Simulation summary

compound & space group & system & method & remark & result \\
\hline
monoclinic Al$_7$BN$_8$ & Cm, #8 & Na-for-B substitution (Na$_{B}$), an ordered alloy & DD-RSH-CAM & - & most positive thermodynamically stable charge state 1 e; lowest stable net charge -2 e \\
wurtzite beryllium monoxide & - & interstitial Zn atom (Zn$_{i}$) & r²SCAN with HSE06 band edges & a lower state may be missing; a further charge may be stable; the guest may have taken a host atom's site & most positive thermodynamically stable charge state 2 e \\
cubic diamond (carbon) & - & interstitial Co atom (Co$_{i}$) & DD-RSH-CAM & a lower state may be missing; a further charge may be stable; this method missed its lab check & most positive thermodynamically stable charge state 1 e; lowest stable net charge -1 e \\
zincblende aluminum monophosphide & F-43m, #216 & Ta-for-Al substitution (Ta$_{Al}$) & hybrid DFT (HSE06) & - & most positive thermodynamically stable charge state 2 e; lowest stable net charge 0.00 e \\
α-germanium(II) telluride & R3m, #160 & interstitial Zn atom (Zn$_{i}$) & DD-RSH-CAM & a lower state may be missing; a further charge may be stable; this method missed its lab check & most positive thermodynamically stable charge state 2 e; lowest stable net charge 0.00 e \\
monoclinic ScAl$_7$N$_8$ & Cm, #8 & Co-for-Sc substitution (Co$_{Sc}$), an ordered alloy & r²SCAN with HSE06 band edges & a further charge may be stable; this method missed its lab check & most positive thermodynamically stable charge state 2 e; lowest stable net charge -1 e \\
rhombohedral IGZO & R3m, #160 & Er-for-Zn substitution (Er$_{Zn}$) & r²SCAN with HSE06 band edges & a further charge may be stable; this method missed its lab check & most positive thermodynamically stable charge state 1 e; lowest stable net charge 0.00 e \\
B4 zinc monoxide & - & Pd-for-Zn substitution (Pd$_{Zn}$) & DD-RSH-CAM & a further charge may be stable & most positive thermodynamically stable charge state 1 e; lowest stable net charge -1 e \\
bixbyite diindium trioxide & - & Ge-for-In substitution (Ge$_{In}$), on the 8a site with 6 O neighbours at a mean 2.18 Å & r²SCAN with HSE06 band edges & a further charge may be stable; this method missed its lab check & most positive thermodynamically stable charge state 1 e; lowest stable net charge 0.00 e \\
ferroelectric lithium metatantalate & - & interstitial Mo atom (Mo$_{i}$) & hybrid DFT (HSE06) & a lower state may be missing; a further charge may be stable; the guest may have taken a host atom's site; this method missed its lab check & most positive thermodynamically stable charge state 6 e \\
h-boron nitride & - & Na-for-B substitution (Na$_{B}$) & hybrid DFT (HSE06) & a charge may not be stable & most positive thermodynamically stable charge state 1 e; lowest stable net charge -2 e \\
Si2ON2 & Cmc21 & interstitial Ta & hybrid DFT (HSE06) & a lower state may be missing; a charge may not be stable; the carriers may be the host's own; this method missed its lab check & most positive thermodynamically stable charge state 4 e \\
rutile TiO2 & P42/mnm & Nb on Ti's site & hybrid DFT (HSE06) & a further charge may be stable; this method missed its lab check & most positive thermodynamically stable charge state 1 e; lowest stable net charge 0.00 e \\
Se-site As in free-standing InSe single layer & - & - & hybrid DFT (HSE06) & a charge is only barely stable & maximum stable defect charge q$_{max}$ 1 e; lower end of the range of stable charges -1 e \\
cubic In$_3$AlAs$_4$ & P-43m, #215 & Ti-for-In substitution (Ti$_{In}$), an ordered alloy & hybrid DFT (HSE06) & this method missed its lab check & most positive thermodynamically stable charge state 1 e; lowest stable net charge 0.00 e \\
HfZrO4 & Cmmm & Na on Hf's site & DD-RSH-CAM & - & most positive thermodynamically stable charge state 1 e; lowest stable net charge -3 e \\
rhombohedral moly disulfide & - & Cr-for-Mo substitution (Cr$_{Mo}$) & hybrid DFT (HSE06) & this method missed its lab check & most positive thermodynamically stable charge state 0.00 e \\
zincblende aluminium arsenide & F-43m, #216 & interstitial Li atom (Li$_{i}$) & hybrid DFT (HSE06) & a lower state may be missing; this method missed its lab check & most positive thermodynamically stable charge state 1 e; lowest stable net charge 0.00 e \\
zincblende gallium monoarsenide & F-43m, #216 & interstitial Ag atom (Ag$_{i}$) & DD-RSH-CAM & a lower state may be missing; this method missed its lab check & most positive thermodynamically stable charge state 1 e; lowest stable net charge 0.00 e \\
rhombohedral lead zirconate titanate 50/50 & R3m, #160 & N-for-O substitution (N$_{O}$), on the 9b site with 1 Zr + 1 Ti + 1 Pb neighbours at a mean 2.19 Å & DD-RSH-CAM & a further charge may be stable; this method missed its lab check & most positive thermodynamically stable charge state 5 e; lowest stable net charge -1 e \\
Y$_3$Al$_5$O$_{12}$ garnet & - & interstitial P atom (P$_{i}$) & DD-RSH-CAM & a lower state may be missing; this method missed its lab check & most positive thermodynamically stable charge state 5 e \\
cubic dysprosium sesquioxide & - & P-for-O substitution (P$_{O}$) & DD-RSH-CAM & a further charge may be stable; this method missed its lab check & most positive thermodynamically stable charge state 5 e; lowest stable net charge -1 e \\
zircon (ZrSiO$_4$) & - & Ga-for-Zr substitution (Ga$_{Zr}$) & r²SCAN with HSE06 band edges & this method missed its lab check & most positive thermodynamically stable charge state 1 e \\
Mo monovacancy in a free-standing MoSi$_2$N$_4$ monolayer & - & - & dielectric-dependent range-separated hybrid r²SCAN & a further charge may be stable & maximum stable defect charge q$_{max}$ 0.00 e; lower end of the range of stable charges -2 e \\
alpha-SnO & P4/nmm & interstitial Ta & hybrid DFT (HSE06) & a lower state may be missing; a charge may not be stable; this method missed its lab check & most positive thermodynamically stable charge state 3 e \\
orthorhombic hafnium(IV) oxide & Pca2$_1$, #29 & interstitial Ti atom (Ti$_{i}$) & hybrid DFT (HSE06) & a lower state may be missing; this method missed its lab check & most positive thermodynamically stable charge state 4 e; lowest stable net charge -2 e \\
hexagonal La2O3 & P-3m1 & Rh on La's site & r²SCAN with HSE06 band edges & a charge may not be stable; the carriers may be the host's own & most positive thermodynamically stable charge state 6 e \\
monoclinic diarsenic triselenide & C2/m, #12 & Ge-for-Se substitution (Ge$_{Se}$), on the 4i site with 3 As neighbours at a mean 2.64 Å & r²SCAN+rVV10 with HSE06 band edges & a further charge may be stable; a lower state may be missing; this method missed its lab check & most positive thermodynamically stable charge state 0.00 e; lowest stable net charge -2 e \\
GeSi3 & P-4m2 & Ni on Ge's site, an ordered alloy & hybrid DFT (HSE06) & a further charge may be stable; this method missed its lab check & most positive thermodynamically stable charge state 0.00 e; lowest stable net charge -1 e \\
4H-SiC & P63mc & Ga on C's site, on the 2b site with 4 Si neighbours at a mean 1.88 Å & r²SCAN with HSE06 band edges & a charge may not be stable; this method missed its lab check & most positive thermodynamically stable charge state 3 e \\
diamond-cubic germanium & - & interstitial H atom (H$_{i}$) & DD-RSH-CAM & this method missed its lab check & most positive thermodynamically stable charge state 1 e; lowest stable net charge -1 e \\
alpha-aluminum(III) oxide & R-3c, #167 & K-for-Al substitution (K$_{Al}$) & DD-RSH-CAM & - & most positive thermodynamically stable charge state 3 e; lowest stable net charge -2 e \\